Calculated properties

rhombohedral vanadium aluminum nitride (V2AlN) in R-3m, (11-20) surface plane, 5.7 Å film by r2SCAN => E_surf 2.30 J/m^2
triclinic gold gallium telluride (AuGaTe3) in P-1, (010) surface plane, 6.4 Å film by HISS (remark: doubtful: it includes the strain energy of another functional's geometry) => E_surf 0.10 J/m^2
Ca2LaRh in Cmcm, (110) surface, 3.7 Å film by PBEsol => E_surf 0.83 J/m^2
orthorhombic Mg4Sn3 intermetallic in Immm, (110) surface plane, 7.9 Å film by HSE06 (remark: doubtful: it includes the strain energy of another functional's geometry) => E_surf 0.47 J/m^2
tetragonal FePt2Ga intermetallic in I4/mmm, (100) surface plane, 5.8 Å film by PBEsol => E_surf 1.98 J/m^2
Ni2CuSb in Fm-3m, (110) surface, 8.3 Å film by MS-B86bl (remark: doubtful: it includes the strain energy of another functional's geometry) => E_surf 1.05 J/m^2
tetragonal Sc3Zn2Ga intermetallic in P4/mmm, (110) surface plane, 4.7 Å film by r2SCAN+SOC => E_surf 1.41 J/m^2
monoclinic Cd3SeTe2 in Cc, (010) surface plane, 20.2 Å film by HISS (remark: doubtful: it includes the strain energy of another functional's geometry) => E_surf 0.31 J/m^2